DFT results

Calculations on the reaction MoO2Br2* + Al* → MoO2Br* + AlBr* on Mo(110) precovered with 14.3 Al per nm² (1.12 nm² cell) with rev-vdW-DF2 yield a Mo-Br distance in the transition state (breaking bond) of 3.17 Å, a Br-Al distance in the transition state (forming bond) of 2.48 Å, a magnitude of the transition state's imaginary frequency (rigid slab) of 50 cm-1 and a zero-point correction to the forward barrier of -0.01 eV. Calculations on the elementary step MoO2Br2(ads) + Si(ads) → MoO2Br(ads) + SiBr(ads) on Si-terminated tetragonal MoSi2(112) at a precoverage of 16.9 Si nm⁻² (supercell area of 1.24 nm²) with rev-vdW-DF2 (remark: the layer has a lower arrangement that the search missed; the surface itself rearranges) yield a Mo-Br distance in the transition state (breaking bond) of 3.19 Å, a Br-Si distance in the transition state (forming bond) of 2.42 Å, a magnitude of the transition state's imaginary frequency (rigid slab) of 43 cm-1, a net Bader charge on the adsorbate in the transition state of -1.79 e and a zero-point correction to the forward barrier of 0.00 eV.